DFT results

compound	case	functional	remark	result
Ge-N bond-breaking reaction in wet etching of an oxidized germanium nitride surface (modeled as the cluster GeF3-NHGe(OH)3) by aqueous H3PO4	3 extra explicit H2O, [etchant] = 1 M, associative pathway	LC-ωPBE-D3(BJ)/SMD//B3LYP-D4	this method missed its lab check	ΔG of adduct intermediate IM4 with respect to the separate reactants at 25 °C -73.0 kJ/mol; Gibbs energy change from the separated reactants to the fifth transition state (Ge–N bond rupture) at 25 °C -8.2 kJ/mol; free energy of the product complex with respect to the isolated reactants at 25 °C -48.9 kJ/mol
H3PO4-induced Ge–O bond scission in GeF3-OSi(OH)3 (a cluster representing germanium silicate) in water	3 extra explicit H2O, [etchant] = 1 M, associative pathway	ωB97M-V/C-PCM//B3LYP-D4	this method missed its lab check	ΔG of adduct intermediate IM4 with respect to the separate reactants at 25 °C -36.2 kJ/mol; relative free energy ΔG of the adduct IM5 at 25 °C (separated reactants taken as zero) -37.6 kJ/mol; Gibbs free energy of TS6 (Ge-O bond cleavage) relative to the separated reactants at 25 °C 5.5 kJ/mol; free energy of the product complex with respect to the isolated reactants at 25 °C -9.9 kJ/mol
the aqueous cleavage of the Ge-Ge bond of Ge(OH)3-GeH3 (a cluster model of germanium) by water (helped by H3PO4)	3 further explicit waters, etchant at 1 mol/L, associative path	LC-ωPBE-D3(BJ)/SMD//B3LYP-D4	this method missed its lab check	Gibbs free energy of INT4 relative to the separated reactants (bond broken, new group on the centre) at 25 °C 169.6 kJ/mol; free energy of the product complex with respect to the isolated reactants at 25 °C 25.6 kJ/mol